DFT results

1. CuNiSe2 (space group P-1): r²SCAN average Cu Bader charge 0.47 e, average Ni Bader charge 0.43 e, average Se Bader charge -0.45 e